MnVAs2Br2 [Pm] / SevenNet-0 (machine-learned potential) (remark: doubtful: it relaxed to a cell whose proportions differ from the given one's by over 8%) / frequency of the lowest Γ-point optical mode (negative values denote imaginary frequencies): 45.27 cm^-1
InAlO3 [P63/mmc], +1.5% biaxial strain in the (0001) plane / DFT (r2SCAN) / electron band mass: 0.29 mₑ